| formula | symmetry | case | method | result |
|---|---|---|---|---|
| Fe3Co2Ni | P2/m | - | r2SCAN | net magnetic moment 2.17 μB per atom |
| SnGe2Si3N8 | Pm | Al-for-Si substitution (site 2 of 3), substitution level 1/9 | MACE-MPA-0+D3(BJ) (machine-learned potential) | substitution energy 0.10 eV |
| (11-20) ZnSnCTe surface | R3m | 7.6 Å thick layer | PBEsol | mean distance to the nearest neighbour 2.171 Å; distance between the film's outermost nuclei 6.934 Å; shortest distance between two atoms 1.946 Å |
| B2 RuAl | - | neutral Ru-site vacancy, calculated in a cell of 32 atoms | optB88-vdW | density of states within about 0.4 eV of the Fermi level 0.679 states/eV per atom |
| ScInAlN3 | P3m1 | (11-20) surface, 7.8 Å film | PBEsol | computed smallest direct gap 0.221 eV |
| alpha-ZrSi | - | - | PBE | density of states within about 0.2 eV of the Fermi level 0.263 states/eV per atom |
| Ta3NbN4O4 | Cm | C substituting for N (next to 1 Nb and 1 Ta), 25% C | PBEsol | net spin moment of the cell 1 μB; largest spin moment on one atom 0.182 μB |
| TiO2 | - | (001) surface slab, thickness ≈ 9 Å, S substituted for the outermost O | PBEsol | mean distance to the nearest neighbour 1.898 Å; height between the outermost atoms 9.248 Å; distance from a replaced site to the nearest atom of the rest of the film 2.283 Å |
| YMnAl | - | (100) surface slab, thickness: approx. 10 Å, indexing: ordered cell, substitution: Ga for outermost Al | r2SCAN | net magnetic moment 1.21 μB per atom |
| PtCuAsS2 | Cmc21 | neutral S-site vacancy (next to 2 Cu and 2 Pt), calculated in a cell of 30 atoms | r2SCAN | mean outward shift of the defect site's first shell of neighbours 0.243 Å; largest shift of a host atom 0.562 Å |
| BiSbTe3 | P21/m | two-dimensional (2D) nanosheet, thickness of 2 layers | r2SCAN+rVV10 | electron affinity 4.30 eV |
| NaCl-type MgSe | - | neutral Mg-site vacancy, calculated in a cell of 54 atoms | LDA | net spin moment of the cell 0.001 μB; largest spin moment on one atom 0.000 μB |